Task: estimate the optB88-vdW//r2SCAN+rVV10 result for an inhibitor layer of pyridine (bound by pyridine → pyridine*) on amorphous SiO₂ surface bearing 4.1 OH groups per nm² (1.45 nm² supercell) (remark: r2SCAN+rVV10 missed its lab check on layers' densities and losses; one more molecule would fit; one patch of a glass that a learned potential made; the slab has a lower form; this layer may not form).
Answer: saturation density of molecules, until sites are exhausted or further molecules bind over 0.5 eV more weakly than the first 2.1 molecules per nm²

Q: What does optB88-vdW//r2SCAN+rVV10 give for an inhibitor layer of ethanethiol (bound by EtSH → C2H5S* + ½ H2) on clean (111) surface of copper (1.48 nm² supercell) (remark: r2SCAN+rVV10 missed its lab check on layers' densities and losses)?
A: The saturation density of molecules, until sites are exhausted or further molecules bind over 1.0 eV more weakly than the first is 6.1 molecules per nm².

Q: What does rev-vdW-DF2//r2SCAN+rVV10 give for an inhibitor layer of hexamethyldisilazane (bound by SiMe3(NHSiMe3) → SiC3H10N* + SiC3H9*) on bare Mo(110) (1.54 nm² cell) (remark: r2SCAN+rVV10 missed its lab check on layers' densities and losses)?
A: The saturation density of molecules, until sites are exhausted or further molecules bind over 0.8 eV more weakly than the first is 1.3 molecules per nm².

Task: estimate the ωB97M-V//r2SCAN+rVV10 result for an inhibitor layer of methanesulfonic acid (bound by MeSO3H + NH2* → CH3SO3* + NH3) on amorphous Si3N4 with 4.3 NH2 and 4.3 NH per nm² (1.16 nm² cell) (remark: r2SCAN+rVV10 missed its lab check on layers' densities and losses; one patch of a glass that a learned potential made; the slab has a lower form).
Answer: saturation density of molecules, until sites are exhausted or further molecules bind over 0.8 eV more weakly than the first 3.4 molecules per nm²

Q: What does optB88-vdW//r2SCAN+rVV10 give for an inhibitor layer of diethyl disulfide (bound by Et2S2 → Et2S2*) on amorphous HfO₂ surface bearing 6.7 OH groups per nm² (1.19 nm² supercell) (remark: r2SCAN+rVV10 missed its lab check on layers' densities and losses; one more molecule would fit; one patch of a glass that a learned potential made; this layer may not form)?
A: The saturation density of molecules, until sites are exhausted or further molecules bind over 0.5 eV more weakly than the first is 0.8 molecules per nm².

Task: estimate the rev-vdW-DF2//r2SCAN+rVV10 result for an inhibitor layer of ethanethiol (bound by EtSH → C2H5S* + ½ H2) on bare Ru(0001) (1.57 nm² cell) (remark: r2SCAN+rVV10 missed its lab check on layers' densities and losses).
Answer: saturation density of molecules, until sites are exhausted or further molecules bind over 1.9 eV more weakly than the first 6.3 molecules per nm²

Q: What does r2SCAN+rVV10 give for an inhibitor layer of acetone (bound by acetone → C3H5O* + ½ H2) on clean (110) surface of tungsten (1.48 nm² supercell) (remark: this method missed its lab check on layers' densities and losses)?
A: The saturation density of molecules, until sites are exhausted or further molecules bind over 1.9 eV more weakly than the first is 4.7 molecules per nm².

Q: What does rev-vdW-DF2//r2SCAN+rVV10 give for an inhibitor layer of (dimethylamino)trimethylsilane (bound by SiMe3(NMe2) + H* → SiC3H9* + C2H7N) on amorphous Al₂O₃ surface bearing 7.2 OH groups per nm² (1.11 nm² supercell) (remark: r2SCAN+rVV10 missed its lab check on layers' densities and losses; one patch of a glass that a learned potential made; the slab has a lower form)?
A: The saturation density of molecules, until sites are exhausted or further molecules bind over 0.5 eV more weakly than the first is 2.7 molecules per nm².

Task: estimate the rev-vdW-DF2//r2SCAN+rVV10 result for an inhibitor layer of HCOOH (bound by HCOOH → CHO2* + ½ H2) on bare TiN(100) (1.78 nm² cell) (remark: r2SCAN+rVV10 missed its lab check on layers' densities and losses; its electronic state is in doubt).
Answer: saturation density of molecules, until sites are exhausted or further molecules bind over 1.5 eV more weakly than the first 5.6 molecules per nm²